Computed values

Task: estimate the r2SCAN result for Mg₃B₇O₁₃S (I-4c2, #120).
Answer: electrons per atom (filled shells, B 2p) 1.1, band centre from the valence band top (filled shells, B 2p) -5.94 eV, electrons per atom (filled shells, O 2p) 5.0, band centre from the valence band top (filled shells, O 2p) -3.70 eV, electrons per atom (filled shells, S 3p) 4.8 and band centre from the valence band top (filled shells, S 3p) -0.94 eV